## InN (indium nitride), +3% [1-100] uniaxial strain
PET-OMat-S (machine-learned potential) results
E(ε) − E(0): 6.700 meV/atom
uniaxial tensile stress (negative in compression): 4.547 GPa

## hexagonal ZrTi5 [P-62m], keeping the Ti5Ta lattice
HSE06 results
theoretical band gap: 0.00 eV